Simulation summary

We ran LDA on MgHg3S2Se2 (Cm) and found that its V/N is 26 Å3/atom.